* amorphous InGaZnO4, In atom (bonded to 6 O; 2.31 Å from the defect) at an O vacancy (charge +2; the missing O was bonded to 1 In and 2 Ga; nearest metals Ga at 1.9 Å, Ga at 2.2 Å, In at 2.3 Å, Zn at 2.8 Å and Zn at 2.9 Å): DFT-r2SCAN (remark: such values missed their lab check, which had only other elements; a learned potential made the glass) ¹¹⁵In NQCC (C_Q) -187 MHz, EFG asymmetry parameter η 0.83
* amorphous In-Zn-O with In:Zn = 1:3, In atom (with a share of the trapped electrons; neighbours O at 2.11, 2.21, 2.30 and 2.38 Å; nearest metal Zn at 2.86 Å; 1.42 Å from the defect) at an O vacancy holding one H (charge -1; as H on metal; the missing O was bonded to 1 In and 3 Zn; nearest metals In at 1.4 Å, Zn at 1.8 Å, Zn at 2.1 Å, Zn at 2.7 Å and Zn at 3.3 Å): DFT-r2SCAN (remark: such values missed their lab check, which had only other elements; a learned potential made the glass; it may ionize in a larger cell; metals trap two of the electrons, and in HSE06 such forms are almost never as stable as charge +1) ¹¹⁵In NQCC (C_Q) 161 MHz, EFG asymmetry parameter η 0.38
* amorphous In-Ga-Zn-O (In:Ga:Zn = 2:2:1), In atom (neighbours O at 2.02, 2.09, 2.21, 2.30, 2.32 and 2.34 Å; nearest metal Ga at 3.04 Å; 2.71 Å from the defect) at interstitial H (charge +1; as a hydroxyl; nearest metals In at 2.3 Å, In at 2.6 Å, In at 2.7 Å, In at 2.7 Å and Ga at 3.0 Å): HSE06 on r2SCAN geometries (remark: such values missed their lab check, which had only other elements; a learned potential made the glass; includes a lasting rearrangement of the glass) ¹¹⁵In NQCC (C_Q) -389 MHz, EFG asymmetry parameter η 0.33
* amorphous In-Ga-Zn oxide (In:Ga:Zn = 1:2:1), In atom (bonded to 6 O; 2.58 Å from the defect) at interstitial H (charge -1; as a hydroxyl; nearest metals In at 2.5 Å, In at 2.6 Å, In at 2.6 Å, Ga at 2.9 Å and In at 3.0 Å): DFT-r2SCAN (remark: such values missed their lab check, which had only other elements; a learned potential made the glass; it may ionize in a larger cell; metals trap two of the electrons, and in HSE06 such forms are almost never as stable as charge +1; includes a lasting rearrangement of the glass) ¹¹⁵In NQCC (C_Q) 122 MHz, EFG asymmetry parameter η 0.64
* amorphous In-Ga-Zn-O (In:Ga:Zn = 2:1:2), In atom (bonded to 5 O; to 6 O without the defect; 2.60 Å from the defect) at an O vacancy holding two H (charge 0; as two H on metals; the missing O was bonded to 2 In, 1 Ga and 1 Zn; nearest metals Zn at 1.9 Å, In at 2.2 Å, Ga at 2.3 Å, In at 2.6 Å and Zn at 3.1 Å): DFT-r2SCAN (remark: such values missed their lab check, which had only other elements; a learned potential made the glass; includes a lasting rearrangement of the glass) ¹¹⁵In NQCC (C_Q) 162 MHz, EFG asymmetry parameter η 0.87
* amorphous In-Zn-O with In:Zn = 1:1, In atom (bonded to 5 O; 3.71 Å from the defect) at an O vacancy holding one H (charge +1; as H on metal; the missing O was bonded to 4 In; nearest metals In at 2.1 Å, In at 2.1 Å, In at 2.4 Å, In at 2.5 Å and In at 3.6 Å): LAK on r2SCAN geometries (remark: such values missed their lab check, which had only other elements; a learned potential made the glass) ¹¹⁵In NQCC (C_Q) 353 MHz
* amorphous In-Ga-Zn oxide (In:Ga:Zn = 4:2:3), In atom (bonded to 6 O at 2.12 to 2.43 Å), defect-free, quenched sample 6: HSE06 on r2SCAN geometries (remark: such values missed their lab check, which had only other elements; a learned potential made the glass; the sign means little, as η is near 1) ¹¹⁵In NQCC (C_Q) -161 MHz
* amorphous In-Ga-Zn-O (In:Ga:Zn = 3:1:2), In atom (bonded to 6 O; 2.73 Å from the defect) at an O vacancy holding two H (charge +2; as one H on metal and a hydroxyl; the missing O was bonded to 2 In, 1 Ga and 1 Zn; nearest metals In at 2.0 Å, In at 2.2 Å, Ga at 2.2 Å, Zn at 2.9 Å and Ga at 3.4 Å): HSE06 on r2SCAN geometries (remark: such values missed their lab check, which had only other elements; a learned potential made the glass) ¹¹⁵In NQCC (C_Q) -175 MHz
* amorphous In-Ga-Zn oxide (In:Ga:Zn = 10:1:1), In atom (with a share of the trapped electrons; neighbours O at 2.12, 2.15 and 2.16 Å; nearest metal In at 2.87 Å; 1.53 Å from the defect) at an O vacancy (charge 0; the missing O was bonded to 3 In; nearest metals In at 1.5 Å, In at 1.9 Å, In at 2.6 Å, In at 3.0 Å and In at 3.5 Å): LAK on r2SCAN geometries (remark: such values missed their lab check, which had only other elements; a learned potential made the glass) ¹¹⁵In NQCC (C_Q) -232 MHz, EFG asymmetry parameter η 0.28
* amorphous In-Ga-Zn-O (In:Ga:Zn = 4:1:1), In atom (bonded to 5 O; 3.87 Å from the defect) at an O vacancy (charge +2; the missing O was bonded to 3 In and 1 Zn; nearest metals Zn at 2.1 Å, In at 2.4 Å, In at 2.7 Å, In at 2.8 Å and Ga at 3.2 Å): LAK on r2SCAN geometries (remark: such values missed their lab check, which had only other elements; a learned potential made the glass; includes a lasting rearrangement of the glass) ¹¹⁵In NQCC (C_Q) 198 MHz
* amorphous In-Ga-Zn-O (In:Ga:Zn = 1:1:2), In atom (bonded to 6 O; to 5 O without the defect; 2.53 Å from the defect) at interstitial H (charge -1; as a hydroxyl; nearest metals Zn at 2.3 Å, Zn at 2.4 Å, In at 2.5 Å, Ga at 2.6 Å and Ga at 2.8 Å): DFT-r2SCAN (remark: such values missed their lab check, which had only other elements; a learned potential made the glass; it may ionize in a larger cell; metals trap two of the electrons, and in HSE06 such forms are almost never as stable as charge +1) ¹¹⁵In NQCC (C_Q) -221 MHz, EFG asymmetry parameter η 0.53
* amorphous-phase In2O3, In atom (bonded to 5 O; to 6 O without the defect; 3.91 Å from the defect) at interstitial H (charge -1; as a hydroxyl; nearest metals In at 2.6 Å, In at 2.7 Å, In at 2.8 Å, In at 2.9 Å and In at 2.9 Å): HSE06 on r2SCAN geometries (remark: such values missed their lab check, which had only other elements; a learned potential made the glass; it may ionize in a larger cell; metals trap two of the electrons, and in HSE06 such forms are almost never as stable as charge +1; includes a lasting rearrangement of the glass) ¹¹⁵In NQCC (C_Q) 152 MHz